DFT results

PBEsol on HSE06 geometries predicts that Co on Al's site in wurtzite AlN (space group P63mc) (charge -1, spin 3/2, about C3v symmetry, nucleus: Co with 4 N at 2.02 to 2.03 Å, part of the defect and with the most spin) (remark: transition-metal guests' couplings missed their lab check; the orbital term is left out, and may be large) has an isotropic ⁵⁹Co hyperfine coupling a of -91.5 MHz and an axial ⁵⁹Co hyperfine coupling b (A∥ = a + 2b) of -4.74 MHz.
RPBE//r²SCAN+rVV10 gives the reaction Al* + 3 F* + 2 iPrOH(g) → Al vacancy + AlF(OiPr)2(g) + 2 HF(g) at a top Al atom (originally bonded to 3 O and 3 F) on fluorinated α-Al2O3(0001) with 15.3×10¹⁴ F/cm² (surface unit cell of 1.37 nm²) (remark: r2SCAN+rVV10 missed its lab check on which materials etch) an overall reaction energy per atom removed of 3.58 eV.
r2SCAN gives wurtzite ZnO alloyed with Li and Al at 8.33% and 8.33% of the cation sites, respectively (fully relaxed, one Zn40Li4Al4O48 SQS, lowest unconstrained polarization switching pathway found for 48 f.u.) (remark: not checked against measurements) a switching barrier of 44.1 meV per formula unit.
LAK on r²SCAN geometries gives a Ga atom (bonded to 4 O; 3.16 Å from the defect) at interstitial H (charge -1; as H on metal; nearest metals Zn at 1.6 Å, Zn at 1.7 Å, Zn at 2.9 Å, Zn at 3.1 Å and Ga at 3.2 Å) in amorphous Ga-Zn-O with Ga:Zn = 1:2 (remark: such values missed their lab check; a learned potential made the glass; usually not the lowest form at this charge) a quadrupole coupling C_Q of ⁷¹Ga of 17.4 MHz.
r²SCAN+rVV10 gives a B atom (bonded to 4 H and B; one of 2 alike) of intact adsorbed B2H6 on uncovered, distorted (100) face of TaN in its cubic phase (at a coverage of 0.65/nm²) (remark: the thin slab distorts; the surface is metastable, as it has a lower form; at best metastable, as a reacted form is lower) a shortest bond length B-H of 1.18 Å, a longest bond length B-H of 1.33 Å, a bond length B-B of 1.75 Å and a height above the adsorbate-free surface's top heavy atom of 2.2 Å.
transition-state theory on r²SCAN+rVV10 gives the reaction Si-O + HCl → Si-Cl + H-O of one molecule with one Si-O bond in amorphous SiOₓ with x = 1.75 (modelled as Si40O70) (at one 1.65 Å bond picked for a low transition state, with the attacked Si bonded to 3 O and 1 Si, and the leaving O to 2 Si at an angle of 146° to the bond) (remark: not checked against measurements; the glass is a bond-switching model; rough, as the saddle's unstable mode wasn't resolved; no tunnelling or back reaction) a log10 of the prefactor in s⁻¹ (including the zero-point term, 25 °C) of 11.9, a log10 of the rate constant in s⁻¹ (once the molecule is beside the bond, 400 °C) of 2.1, a log10 of the rate per bond in s⁻¹ (in equilibrium with the gas at 1 bar, 400 °C) of -1.1, a log10 of the prefactor in s⁻¹ (including the zero-point term, 400 °C) of 11.7, a log10 of the rate constant in s⁻¹ (once the molecule is beside the bond, 900 °C) of 6.1 and a log10 of the rate per bond in s⁻¹ (in equilibrium with the gas at 1 bar, 900 °C) of 1.7.
LAK with a full core hole on r²SCAN geometries predicts that an O atom (of a hydroxyl; neighbours In at 2.17 Å (which has 5 O), In at 2.32 Å (6 O), In at 2.34 Å (6 O); H at 0.974 Å; 0.97 Å from the defect) at interstitial H (charge +1; as a hydroxyl; nearest metals Zn at 2.4 Å, In at 2.4 Å, In at 2.7 Å, In at 2.8 Å and In at 3.0 Å) in amorphous In-Ga-Zn oxide (In:Ga:Zn = 4:2:3) (1 eV broadening, energy scale calibrated to ZnO's measured peak) (remark: not checked against measurements; a learned potential made the glass) has a peak cross-section of the O K-edge absorption (1st of 4 peaks) of 0.98 Mb, a peak cross-section of the O K-edge absorption (2nd of 4 peaks) of 1.24 Mb, a peak cross-section of the O K-edge absorption (3rd of 4 peaks) of 0.66 Mb and a peak cross-section of the O K-edge absorption (4th of 4 peaks) of 0.37 Mb.
r²SCAN on r²SCAN+rVV10 geometries gives a C atom (in C11H24N3Zr; bonded to H, 2 C and Zr) of reacted ZrCp(NMe2)3 (turned into C11H24N3Zr (with H from the slab, on Hf and O)) on HfO2(001) (monoclinic, hydroxylated, bridging OH at 7.6 nm⁻²) (at a coverage of 0.95/nm²) (remark: other products may be lower) a Bader charge of C (ground state) of -0.33 e, a Bader charge of C (with the core hole, counting its charge) of -1.30 e and an adsorbate's gain of Bader electrons with the core hole (which overstates the charge transfer) of 0.15.
r²SCAN+rVV10 gives a loss peak (mostly the O-H stretch of weakly hydrogen-bonded OH bonded to Si; the lower in wavenumber of 2 such) in the infrared difference spectrum (after less before, reacting groups only, field normal to the surface, 20 cm-1 line width) of the step O-HfCl3* + Me2NNH2 → O-HfCl2(NHNMe2)* + HCl (earlier: HfCl4 binds at O-H and loses Cl as HCl) on low-cristobalite SiO2(101) (single-silanol coverage: 4.9 nm⁻²) (1.6 nm² supercell) (remark: such values missed their lab check in r2SCAN+rVV10; the product may have lower forms) a harmonic wavenumber of 3717 cm-1.
transition-state theory on r²SCAN+rVV10 gives the reaction SiH2Cl* + H* → SiH2* + HCl(g) (elimination from an adsorbed fragment; the group's Cl leaves with the other site's H) at the two atoms of one dimer (Ge-SiH2Cl and Ge-H) on H/Ge(001)-(2×1), H-covered everywhere but the reaction site (surface cell area 2.56 nm²) (remark: not checked against measurements; a lower path may exist) a log10 of the rate constant of crossing the barrier in s⁻¹ (from the start of the path, 300 °C) of -10.1, a log10 of the rate constant of crossing the barrier in s⁻¹ (from the start of the path, 400 °C) of -6.6 and a log10 of the rate constant of crossing the barrier in s⁻¹ (from the start of the path, 500 °C) of -4.0.
LAK on r²SCAN geometries predicts that an O atom (bonded to 2 In and 2 Zn; 2.98 Å from the defect) at an O vacancy (charge 0; the missing O was bonded to 2 In and 2 Zn; nearest metals In at 1.5 Å, Zn at 1.9 Å, Zn at 2.4 Å, In at 2.5 Å and Zn at 2.9 Å) in amorphous In-Zn-O with In:Zn = 1:2 (remark: such values missed their lab check; a learned potential made the glass; includes a lasting rearrangement of the glass) has a quadrupole coupling C_Q of ¹⁷O of 3.02 MHz.
rev-vdW-DF2 gives CH adsorbed on Al-terminated γ-TiAl(110) precovered with 15.3 Al per nm² (1.37 nm² surface supercell) a net Bader charge on the adsorbate of -2.06 e, a work function change on adsorption of -0.08 eV and a highest harmonic wavenumber of the adsorbate of 2980 cm-1.
PBEsol on r²SCAN geometries gives vacancy-assisted Pt migration in hexagonal NbSi2 (space group P6222) (substitutional on the Si site, paired with V_Si) (remark: not checked against measurements) a solute-vacancy binding energy (positive if they attract) of 0.32 eV.
ωB97M-V/SMD//B3LYP-D4 gives Ge–O bond cleavage in Ge(OH)-OGeOH (a cluster model of GeO) by F⁻ in aqueous solution (associative pathway, 3 additional explicit waters, etchant concentration 1 mol/L) (remark: this method missed its lab check) a Gibbs energy of the fourth transition state relative to the separated reactants (Ge-F forms and Ge-O breaks, 25 °C) of 40.9 kJ/mol and a Gibbs energy of the product complex relative to the separated reactants (25 °C) of -20.6 kJ/mol.
r2SCAN gives AlN (space group P6_3mc) doped with 6.7×10²⁰ cm⁻³ of Se replacing 1.39% of the N atoms (neutral dopants in periodic images, cell of undoped host at r2SCAN, Cs, no SOC) (remark: not checked against measurements) a shift of the valence band edge on doping (aligned at the host's cores) of 0.026 eV, a spectral weight kept by the valence band edge of 76 %, a share of the valence band edge on Se of 7.4 %, a spin splitting of the valence band edge (minority minus majority) of 0.009 eV, a shift of the conduction band edge on doping (aligned at the host's cores) of 0.026 eV and a spectral weight kept by the conduction band edge of 83 %.
r2SCAN predicts that an O atom (bonded to 1 In and 2 Ga; 3.68 Å from the defect) at interstitial H (charge -1; as a hydroxyl; nearest metals Ga at 2.3 Å, Ga at 2.5 Å, In at 2.5 Å, Ga at 2.9 Å and In at 3.0 Å) in amorphous In-Ga oxide (In:Ga = 1:2) (remark: such values missed their lab check; a learned potential made the glass; metals trap two of the electrons, and in HSE06 such forms are almost never as stable as charge +1; includes a lasting rearrangement of the glass) has a quadrupole coupling C_Q of ¹⁷O of 4.56 MHz and a field-gradient asymmetry η of 0.61.
HSE06 on r²SCAN geometries predicts that an O atom (bonded to 2 In, 1 Ga and 1 Zn; 3.47 Å from the defect) at an O vacancy (charge 0; the missing O was bonded to 2 In, 1 Ga and 1 Zn; nearest metals Zn at 1.7 Å, Ga at 1.7 Å, In at 2.4 Å, In at 2.4 Å and Ga at 3.3 Å) in amorphous multicomponent oxide with In, Ga and Zn cations in a mole ratio of 4:1:1 (remark: such values missed their lab check; a learned potential made the glass) has a quadrupole coupling C_Q of ¹⁷O of -2.81 MHz.
rev-vdW-DF2//r²SCAN+rVV10 predicts that the reaction SiH3(NiPr2) → SiH3* + NiPr2* (dissociative adsorption) on bare Ta(110) (1.23 nm² cell) (remark: not checked against measurements; other bonds change too) has a reaction energy (from the separated reactants to the product) of -3.67 eV.
r2SCAN predicts that an Au atom occupying an Al lattice site (Au_Al) in Al5O12Y3 garnet (at the 24d position, 4 × O at ⟨d⟩ = 1.77 Å) (remark: the spin is unsure) has a unpaired electrons (charge +3) of 1, a unpaired electrons (charge +2) of 2, a unpaired electrons (charge +1) of 1, a unpaired electrons (charge 0) of 0.0, a unpaired electrons (charge -1) of 1 and a unpaired electrons (charge -2) of 0.0.
DD-PBE0 on HSE06 geometries gives Be on Ga's site next to a vacancy of O in β-Ga2O3 (space group C2/m) (charge 0, spin 1/2, on the Ga site with 4 O at a mean 1.84 Å and the O site with 3 Ga at a mean 1.91 Å, about Cs symmetry, nucleus: Ga with 4 O at 1.83 to 1.88 Å, 3.42 Å from the atom with the most spin) (remark: this charge is never the stable one) a quadrupole coupling eQVzz/h of ⁶⁹Ga of 16.7 MHz and a net spin on the atom (in its Voronoi cell) of 0.015 electrons.
r²SCAN+rVV10 on rescaled PBEsol geometries predicts that (0001) cleavage through a layer of substitutional Au on Co sites in hexagonal Co (space group P63/mmc) (4.78 Au atoms/nm² (1 per 4 primitive surface cells), charge-neutral supercell, cleaved between atomic layers 1.98 Å apart) (remark: the same calculation in PBEsol missed its lab check) has a change in the relaxed work of separation per Au atom (its segregation energy from the crystal to the new surface, negative if it embrittles) of -1.22 eV and a relative change in the relaxed work of separation (from the pure crystal's) of -18.2 %.
HSE06 predicts that V_Si near the interface of Hf0.5Zr0.5O2 over SiO2 on Si(001) (interface 1: upper (001) face of Si next to SiO2, distance into Si: 1.7 Å, site coordination: 4 Si) (remark: one site in one model) has a net spin moment (charge state 0) of 0.00 μB and a shortest distance across the vacancy, Si-Si (charge state 0) of 2.70 Å.
rev-vdW-DF2 gives the reaction CoCp(CO)2* → CoCp(CO)* + CO* on Si-terminated CoSi2(111) precovered with 8.1 H per nm² (1.49 nm² surface supercell) (remark: this method missed its lab check on clean surfaces' barriers; the layer has a lower arrangement that the search missed; it binds differently on the clean surface) an energy of the transition state less that on the clean surface, both relative to the gas of -0.28 eV.
RPBE//rev-vdW-DF2 gives the reaction Mo((CH3)3CN)2(N(CH3)2)2* → Mo((CH3)3CN)(N(CH3)2)2* + (CH3)3CN* on Mo(321) precovered with 1.8 (CH3)3CN per nm² (1.67 nm² surface supercell) (remark: the clean surface's value is doubtful) an energy of the transition state less that on the clean surface, both relative to the gas of 1.92 eV.
ωB97X-D3(BJ) gives the product complex of the gas-phase ligand exchange Nb(N(CH3)2)5 + BH3 → NbH(N(CH3)2)4 + BH2N(CH3)2 (S = 0) an entropy at 298 K and 1 bar relative to the separated reactants of -182.9 J/(mol K), a N-B distance (additional bond between the two reactants) of 1.59 Å, a N-B Mayer bond order (additional bond between the two reactants) of 0.74 and a total Hirshfeld charge on the first reactant's atoms of 0.31 e.
PBEsol predicts that the band of the antisymmetric N-H stretch of NH2 bonded to Si (one mode per cell) at the reacting site after the step N-H* + HfCl4 → N-HfCl3* + HCl on β-Si3N4(0001) surface terminated with 6.0 NH2 and 6.0 NH per nm² (1.5 nm² supercell) (remark: such values missed their lab check in r2SCAN+rVV10; the product may have lower forms) has a harmonic wavenumber of 3547 cm-1.
LAK gives interstitial H in a stack of monoclinic HfO2(010) between TiN(001) electrodes with 3.7 more O per nm² (5.6 Å from the electrode's outer plane at interface 1, in the monoclinic HfO2, 9.4×10¹³ per cm²) (remark: one site in one model; includes a wider rearrangement of the stack; only one void was searched; not checked against measurements) a formation energy at the electrode's Fermi level (against H2 molecules) of 0.95 eV.
r2SCAN gives an O atom (bonded to 2 In and 2 Zn; to 2 In and 1 Zn without the defect; 3.43 Å from the defect) at interstitial H (charge -1; as a hydroxyl; nearest metals Zn at 2.5 Å, Zn at 2.8 Å, In at 2.8 Å, In at 2.8 Å and Zn at 2.8 Å) in amorphous multicomponent oxide with In, Ga and Zn cations in a mole ratio of 5:1:3 (remark: such values missed their lab check; a learned potential made the glass; it may ionize in a larger cell; metals trap two of the electrons, and in HSE06 such forms are almost never as stable as charge +1; includes a lasting rearrangement of the glass) a quadrupole coupling C_Q of ¹⁷O of -3.62 MHz and a field-gradient asymmetry η of 0.35.
r²SCAN+rVV10 predicts that the reaction Si-Si + CH3OH → Si-OCH3 + H-Si of one molecule with one Si-Si bond in a-Si:H (10% H, H12Si108 cell) (for a typical Si–Si bond of 2.36 Å, with 4 Si neighbors on the attacked atom and 4 on the leaving atom, whose other bonds make angles of 88°, 102° and 111° with this bond) (remark: barely checked against measurements; a learned potential made the glass; some cells of the glass have a lower form; probably about 0.2 eV too low, to judge by coupled cluster on molecules; the highest of 3 saddles) has a transition-state energy (relative to the free gas and the empty glass) of 2.95 eV.
HISS gives Ag on Zn's site next to a vacancy of Zn in wurtzite ZnO (space group P63mc) (net spin 0 μB at charge -1 and 1 μB at charge -2) (remark: a lower electronic state was found; such values missed their lab check) a vertical emission energy if radiative (electron capture at charge -1) of 1.29 eV, a vertical photoionization energy (electron release from charge -2) of 2.83 eV, a vertical emission energy if radiative (hole capture at charge -2) of 0.63 eV and a vertical photoionization energy (hole release from charge -1) of 2.17 eV.
r2SCAN gives a Zn atom (bonded to 4 O; to 3 O without the defect; 3.90 Å from the defect) at an O vacancy holding one H (charge +1; as H on metal; the missing O was bonded to 1 In and 3 Zn; nearest metals In at 2.0 Å, Zn at 2.1 Å, Zn at 2.3 Å, Zn at 3.1 Å and Zn at 3.2 Å) in amorphous In-Zn oxide (In:Zn = 1:5) (remark: not checked against measurements; a learned potential made the glass; without the cell's charged background, about 0.2 eV higher per unit of positive charge; with the core hole its sign may differ) an initial-state Zn 1s binding-energy shift (relative to its element's mean in the defect-free film) of 0.06 eV and an initial-state Zn 1s binding-energy shift (relative to the same atom without the defect) of -0.72 eV.
r2SCAN predicts that O_i point defect near the interface of a-SiO2 on a-InGaZnO4 (1.2 Å into the amorphous InGaZnO4 from interface 1, bonded to 1 In + 1 O at charge +2, bonded to 2 Ga + 1 In at charge -2) (remark: one site in one model; the glass itself may hold the carrier; includes a wider rearrangement of the stack; not converged with the cell's size; the same calculation in HSE06 missed its lab check) has a transition level above valence band of amorphous InGaZnO4 (+2/+1) of 0.31 eV.